According to r2SCAN, the (110) facet of Al$_2$CuPd$_2$Y$_3$Mg (Amm2) (slab thickness = 3.8 Å) has a work function φ of 2.82 eV. According to HSE06, a (100) film of HfTiC2 (about 10 Å thick ({110} on the underlying cubic axes), with Mo for the outermost Ti) has a D(E) averaged from about 0.2 eV below to about 0.2 eV above E$_F$ of 0.297 states/eV per atom. According to GW (G0W0 from r²SCAN), neutral aluminum on the gallium site (site 2 of 4) in AlGa$_4$In$_3$N$_8$ (Pm) (32-atom host supercell) has a theoretical maximum bandgap in the neighbourhood of the Fermi energy of 1.807 eV and a theoretical electronic gap between occupied and empty levels of 1.807 eV. At the r2SCAN level, the (100) surface of Ni2InSn2 (Pmmn) (8.8 Å film) shows a surface formation energy of 0.73 J/m². At the LDA level, a 2D sheet of PtOF$_2$ (Pca2$_1$) (2L) shows an E$_{vac}$ − E$_{VBM}$ of 9.21 eV. At the HSE06 level, germanium-site manganese in ZnCu$_2$GeTe$_4$ (I$\bar{4}$) (1 out of 4) (remark: doubtful: the moment doesn't fit the electron count, so bands are partly filled on this k-mesh) shows a theoretical maximum bandgap in the neighbourhood of the Fermi energy of 0.303 eV, a theoretical electronic gap between occupied and empty levels of 0.000 eV, a total spin magnetic moment of the cell of 3.75 μ_B and a maximum spin magnetic moment on a single atom of 4.496 μ_B. At the r2SCAN level, the (100) surface of Ru2NiCuAl4 (I4mm) (6.0 Å film) shows a D(E) averaged from about 0.2 eV below to about 0.2 eV above E$_F$ of 0.603 states/eV per atom. At the r²SCAN+D3(BJ) level, melilite-type CuSr$_2$Si$_2$O$_7$ shows a maximum spin magnetic moment on a single atom of 0.708 μ_B.